Simulation summary

SevenNet-l3i5 (machine-learned potential) run on Mo2NiAl9 in P1, neutral N interstitial (N_i), 36-atom cell, from the pure elements finished: formation energy = 0.19 eV
TM run on Ba2BiNbO6 in I4/m, neutral vacant O site (Va_O) (4-fold site), 40-atom cell, from the pure elements (remark: doubtful: it includes the strain energy of another functional's geometry) finished: formation energy = 4.17 eV
r2SCAN+rVV10 run on Nb6Si5 in C2/c, neutral vacant Nb site (Va_Nb) (5-fold site), 44-atom cell, Si-rich finished: formation energy = 1.56 eV
PBEsol run on MnB2 in P6/mmm, neutral vacant Mn site (Va_Mn), 24-atom cell, Mn-rich finished: formation energy = 1.54 eV
SCAN run on GaAl6N3P4 in R3m, neutral Ga antisite on the Al site (Ga_Al) (site 5 of 6), 42-atom cell, from the pure elements (remark: doubtful: it includes the strain energy of another functional's geometry) finished: formation energy = 0.57 eV
PET-MAD-S 1.6 (machine-learned potential) run on Pd3Al in I4/mcm, neutral vacant Al site (Va_Al), 32-atom cell, Al-rich finished: formation energy = 3.58 eV
PBEsol run on Pd3Sb2S2 in I213, neutral vacant Sb site (Va_Sb), 28-atom cell, from the pure elements finished: formation energy = 0.99 eV
MS-B86bl run on VRuAg2 in P4/nmm, neutral Ru-on-Ag antisite (next to 8 Ag and 4 Ru), 32-atom cell, from the pure elements (remark: doubtful: it includes the strain energy of another functional's geometry) finished: formation energy = 1.24 eV
rMS-RPBEl run on Ga6Al2NP7 in Pm, neutral vacant Ga site (Va_Ga) (site 4 of 6), 32-atom cell, from the pure elements (remark: doubtful: it includes the strain energy of another functional's geometry) finished: formation energy = 4.41 eV
MS0 run on BaGaGeH in P3m1, neutral Ge interstitial (Ge_i), 36-atom cell, from the pure elements (remark: doubtful: it includes the strain energy of another functional's geometry) finished: formation energy = 3.66 eV
PBEsol run on InAlSb2 in P-4m2, neutral In vacancy, 32-atom cell, from the pure elements finished: formation energy = 2.16 eV
SOGGA run on ZrRu6P4 in P-6m2, neutral Ru vacancy (4-fold site), 33-atom cell, from the pure elements (remark: doubtful: it includes the strain energy of another functional's geometry) finished: formation energy = 1.95 eV